First-principles data

compound & case & method & remark & log10 of the rate constant of the reaction from the adsorbed state in s⁻¹ (250 °C) \\
\hline
OH-terminated amorphous HfO$_2$ (6.7 OH nm⁻²) & reaction O-H* + HfCl4 → O-HfCl3* + HCl at a full inhibitor layer of isopropanol (bound by iPrOH + OH* → C3H7O* + H2O; 5.0 per nm²), at a gas pressure of 10 Pa, in a 1.19 nm² simulation cell & transition-state theory on optB88-vdW//r2SCAN+rVV10 & not checked against measurements; from a constrained structure, not a true saddle; one patch of a glass that a learned potential made; with estimated vibrations & -10.9 \\